Simulation summary

At the r²SCAN level, AlC2Ta3 MAX phase (+0.5% uniaxial deformation along [0001]) shows a density of states within about 0.4 eV of the Fermi level of 0.167 states/eV per atom, an energy relative to the unstrained cell of 0.339 meV/atom and a uniaxial stress, positive in tension of 1.707 GPa.

At the HSE06 level, tungsten diarsenide (WAs2) (space group C2/m) (-1.2% equibiaxial strain in (010)) shows a volume of 16.4 Å³ per atom.

According to PET-OMAD-S+D3(BJ) (machine-learned potential), LiYSSe (space group R3m) has a formation energy of -1.90 eV per atom.

At the BEEF-vdW level, thallium bismuth selenide (TlBiSe2) (space group R3m) shows a lowest optical phonon at the zone centre (negative if imaginary) of 36.61 cm⁻¹.

According to r²SCAN, O5PbTi2 (space group Pmmn) (remark: without LO-TO splitting) has a highest zone-center phonon frequency of 870 cm⁻¹.

At the rev-vdW-DF2 level, S2Ta3 (space group I4/mmm) shows a density of states within about 0.2 eV of the Fermi level of 0.461 states/eV per atom.

According to MACE-MPA-0 (machine-learned potential), GaS4ScSr (space group P4/nbm) has a formation energy of -1.42 eV per atom.

According to PBEsol, O8Ta2W (space group Cm) (+0.75% equibiaxial strain in (001)) has a volume of 14.0 Å³ per atom.

According to PET-OMat-S (machine-learned potential), Co2CuNiZr8 (space group P422) has a shear modulus (Hill average) of 17.65 GPa, a Young's modulus (Hill average) of 50.10 GPa, an elastic constant C11 of 134.5 GPa, an elastic constant C12 of 120.0 GPa, an elastic constant C13 of 75.60 GPa and an elastic constant C33 of 133.9 GPa.

At the r2SCAN+D3(BJ) level, AlIn3N5Sc (space group R3m) shows a lowest optical phonon at the zone centre (negative if imaginary) of 54.76 cm⁻¹.

According to LC-ωPBE, CsAlMo2O8 (space group P-3m1) has a calculated band gap of 11.30 eV.

At the LDA level, alpha-GeTe (space group R3m) shows a calculated band gap of 0.40 eV. In the lab, GeTe (R3m) shows an optical gap of 0.8 eV (crystalline, approximate absorption edge, probably Burstein-shifted above the true gap).

At the PBEsol level, CuOSeY (space group P4/nmm) shows a hole mass (harmonic mean over directions) of 0.526 m_e, a shear modulus (Hill average) of 41.53 GPa, a Young's modulus (Hill average) of 108.5 GPa, an elastic constant C11 of 191.5 GPa and an elastic constant C12 of 57.00 GPa.

At the PBEsol level, Al4MoPt2Rh (space group P4mm) shows a density of states within about 0.2 eV of the Fermi level of 0.586 states/eV per atom.

At the PBEsol level, CsKTe (space group F-43m) shows a highest zone-centre vibration of the computed cell of 98.58 cm⁻¹.

At the AM05 level, Ag6Sc3Y (space group Amm2) (remark: doubtful: it includes the strain energy of another functional's geometry) shows an energy of mixing from Sc2Ag3 and Y2Ag3 in the I4/mmm structure of 10.73 meV/atom.

At the SevenNet-0 (machine-learned potential) level, AlCGd3 (space group Pm-3m) (-3.6% (001) biaxial strain, out-of-plane dimension fixed) shows an energy relative to the unstrained cell of 40.30 meV/atom and a mean in-plane stress, positive in tension of -8.318 GPa.

According to HSE06, Cd4Hg2SeTe5 (space group P3m1) has a calculated smallest direct gap of 0.720 eV.

At the vdW-DF-cx level, chalcopyrite MgP2Sn shows a formation energy of -0.29 eV per atom.

At the PET-OMat-S (machine-learned potential) level, Cu2ZnSnSeTe3 (space group Cm) (+3% biaxial strain in the (001) plane) shows an energy relative to the unstrained cell of 8.607 meV/atom and a mean in-plane stress, positive in tension of 1.591 GPa.

According to r2SCAN+D3(BJ)-ATM, BaMgS2O8 (space group R-3) (remark: doubtful: it includes the strain energy of another functional's geometry) has a formation energy of -2.34 eV per atom.

According to MACE-MPA-0 (machine-learned potential), AlB4Zn (space group P6/mmm) (remark: doubtful: the cell is unstable against strain in DFT) has an elastic constant C11 of 400.2 GPa, an elastic constant C12 of 175.8 GPa, an elastic constant C13 of 114.8 GPa, an elastic constant C33 of 367.9 GPa and an elastic constant C44 of -45.28 GPa.

At the HSE06 level, NaSe2Y (space group P-3m1) shows a volume of 26.0 Å³ per atom.

According to AM05, zirconium(IV) sulfide (ZrS2) (space group C2/m) (remark: doubtful: it includes the strain energy of another functional's geometry) has a formation energy of -1.42 eV per atom. When ZrS2 (hexagonal, P-3m1) is measured, the formation enthalpy is -577.4 kJ/mol (298 K).